{"formula": "ZrCr3Mo3P4", "sg": "P-6m2, no. 187", "xc": "AM05", "remark": "doubtful: it includes the strain energy of another functional's geometry", "E_mix (ref. ZrCr6P4 and ZrMo6P4, both P-6m2) [meV per atom]": 63.51}